Crystal  System  Method  Remark  Result
O interstitial defect in amorphous InGaZnO4  at a site where it rests at charge 0 as a peroxide ion, with O bonded to Ga at 1.96 Å, Zn at 2.07 Å, In at 2.38 Å, and O bonded to Ga at 2.05 Å, Ga at 2.12 Å, In at 2.38 Å  HISS  a learned potential made the glass; not checked against measurements, and a related check on crystals missed; a single hole may be bound too weakly; one site in one model; includes a lasting rearrangement of the glass  (0/-1) thermodynamic transition level below the conduction band edge 1.02 eV; (-1/-2) thermodynamic transition level below the conduction band edge 2.06 eV; (0/-1) thermodynamic transition level above the valence band edge 2.53 eV; (-1/-2) thermodynamic transition level above the valence band edge 1.50 eV
O_i in a-In-Ga-Zn-O (In:Ga:Zn = 1:2:1)  at a site where it rests at charge 0 as a peroxide ion, with O bonded to Zn at 2.08 Å, Ga at 2.17 Å, In at 2.22 Å, and O bonded to Ga at 2.12 Å, In at 2.18 Å  HSE06  a learned potential made the glass; not checked against measurements, and a related check on crystals missed; a single hole may be bound too weakly; one site in one model; a lower form of another sort isn't counted  (0/-1) thermodynamic transition level below the conduction band edge 0.68 eV; (-1/-2) thermodynamic transition level below the conduction band edge 1.85 eV; (0/-1) thermodynamic transition level above the valence band edge 1.88 eV; (-1/-2) thermodynamic transition level above the valence band edge 0.71 eV
F on O's site in amorphous In-Ga-Zn oxide (In:Ga:Zn = 2:1:1)  at an O site originally bonded to Ga at 1.86 Å, Ga at 1.88 Å, Zn at 2.10 Å, In at 2.14 Å  HISS  a learned potential made the glass; not checked against measurements; one site in one model; includes a lasting rearrangement of the glass  (+1/-1) thermodynamic transition level below the conduction band edge -1.27 eV
nitrogen substituting for oxygen in amorphous indium gallium oxide with In:Ga = 1:5  on a host O site, original nearest neighbours Ga (1.87 Å), Ga (1.94 Å) and In (2.16 Å)  HISS  a learned potential made the glass; not checked against measurements, and a related check on crystals missed; a single hole may be bound too weakly; one site in one model; includes a lasting rearrangement of the glass  (+1/0) thermodynamic transition level below the conduction band edge 1.57 eV; (+1/0) thermodynamic transition level above the valence band edge 2.56 eV
F on O's site in amorphous In-Zn oxide (In:Zn = 5:1)  at an O site originally bonded to Zn at 1.97 Å, Zn at 2.01 Å, In at 2.16 Å, In at 2.18 Å  HISS  a learned potential made the glass; not checked against measurements; one site in one model  (+1/-1) thermodynamic transition level below the conduction band edge -0.94 eV
vacant O site in amorphous Ga–Zn oxide (Ga:Zn = 1:2)  mean across sites  HISS  a learned potential made the glass; not checked against measurements  (+2/0) thermodynamic transition level below the conduction band edge 0.58 eV; energy of the conduction band minimum relative to the (+2/0) transition level, after any downhill hop at each charge 0.45 eV; trap depth of ε(+2/0) below the CBM, no hop between the two charge states 0.76 eV
fluorine substituting for oxygen in amorphous gallium zinc oxide with Ga:Zn = 1:5  O site with d(O–Ga) = 1.81 Å and d(O–Zn) = 1.86, 1.92 Å in the defect-free cell  DD-PBE0  a learned potential made the glass; not checked against measurements; one site in one model; the ion has left its site, so it's more like an interstitial near a neutral vacancy  (+1/-1) thermodynamic transition level below the conduction band edge 0.12 eV
a-Ga-Zn-O (Ga:Zn = 2:1) containing an O_i defect  site where the 0 charge state forms a peroxide anion, each O coordinated to two Ga, at 2.06 and 2.22 Å for one O and 1.95 and 2.08 Å for the other  HISS  a learned potential made the glass; not checked against measurements, and a related check on crystals missed; one site in one model  (0/-2) thermodynamic transition level below the conduction band edge 1.87 eV; (0/-2) thermodynamic transition level above the valence band edge 1.92 eV